Calculated properties

| compound | system | theory | remark | segregation energy from a substitutional site in bulk TiSi2 (negative if bound) (most stable site) [eV] |
|---|---|---|---|---|
| Sn-for-Si substitution at the (131) twin interface in TiSi<sub>2</sub> with the C54 structure | one solute atom per 0.73 nm², with a the shortest axis and c the longest | DFT-PBEsol | not checked against measurements | -0.15 |
| Co substituting for Ti at the coincidence interface of C54 TiSi2(001) with Ti-terminated TiN(111) | one solute atom per 1.38 nm², matched at 7:19 surface cells, rotated by 4.2°, TiN strained by -3.1% and -3.6%, with a the shortest axis and c the longest | DFT (r2SCAN) | not checked against measurements; an idealized interface, with no sites tried inside the TiN; the host has moments that may be an artifact; the interface was relaxed in a higher electronic state | -1.90 |